First-principles data

With r²SCAN, we obtain for CuNiY2 (space group No. 38) an ε2 at 3 eV excluding the intraband (Drude) term of 9.4 and an ε2 at 5 eV excluding the intraband (Drude) term of 4.9.